[DFT (r2SCAN)] keutschite (AgCu2AsS4): 1/ε_∞ − 1/ε_0 entering the cooling rate = 0.0118
[DFT (r2SCAN)] tetragonal WCr2(211) [I4/mmm, no. 139]: electron work function = 4.09 eV
[DFT (r2SCAN)] monoclinic VNi4Ge(13-1) [C2/m, no. 12]: electron work function = 4.81 eV
[hybrid DFT (HSE06)] rhombohedral CaSnF6 [R-3, no. 148]: calculated smallest direct gap = 8.15 eV, calculated band gap in the presence of spin-orbit coupling = 8.11 eV
[hybrid DFT (HSE06)] rhombohedral Cs6SBr4 [R-3c, no. 167]: calculated band gap = 2.97 eV
[GW (G0W0@r2SCAN)] cubic magnesium orthogermanate [Fd-3m, no. 227], start: r²SCAN: calculated band gap = 6.53 eV; vs experiment: Mg2GeO4 (spinel, Fd-3m): optical gap = 5.1 eV (film, spectroscopic ellipsometry)
[DFT (r2SCAN)] cubic La3Ni6Si2(110) [Im-3m, no. 229]: r2SCAN molecular adsorption energy of NH3 = -0.77 eV
[DFT (r2SCAN)] rhombohedral VMo2C2 [R-3m, no. 166], H_i: binding energy of a single interstitial H atom = -0.09 eV, ΔV_rel(H_i) = 1.4 Å^3, Δμ_tot of the cell upon incorporation of a single H atom = 0.00 Bohr magnetons
[DFT (r2SCAN)] cubic HfZrW4 [F-43m, no. 216]: Wulff shape elongation = 1, flatness of the equilibrium crystal shape = 1, area-averaged γ of the equilibrium crystal shape (ECS) = 3.22 J m-2, formation energy E_f of 5 nm NPs = 0.301 eV atom⁻¹, Wulff shape sphericity Ψ = 0.98
[r2SCAN+U] triclinic V9O17 [P-1, no. 2] (remark: the magnetic order is undecided): largest atom-resolved magnetic moment = 1.36 Bohr magnetons, spontaneous magnetization = 0.49 T, min(E_non-FM) − E_FM = 3 meV per magnetic atom
[DFT (r2SCAN)] tetragonal Mg5TeSe4 [I-4m2, no. 119]: volumetric mass density = 3.40 g/cm³, energy relative to the most stable decomposition products = 16 meV per atom, atomisation energy per atom = 3.47 eV atom⁻¹
[DFT (r2SCAN)] orthorhombic zirconium magnesium molybdate [Pna2_1, no. 33]: shear elastic modulus = 24 GPa, tensile modulus = 57 GPa
[DFT (r2SCAN)] inverse spinel magnesium indium sulfide [Imma, no. 74]: donor level depth E_C − E_D (hydrogenic model) = 15.1 meV, a_B* of a hydrogen-like donor = 37.6 Å, static dielectric constant for point-charge screening = 12.7
[r2SCAN+rVV10] triclinic In2Te5O13 [P-1, no. 2]: formation energy = -1.34 eV atom⁻¹
[r2SCAN+rVV10] orthorhombic Bi5Nb3O15 [Pnc2, no. 30]: net magnetization = 0.00 μB/atom
[DFT (r2SCAN)] tetragonal CsZnP [P4/nmm, no. 129], neutral V_Zn, Zn-rich: energy of formation = 1.87 eV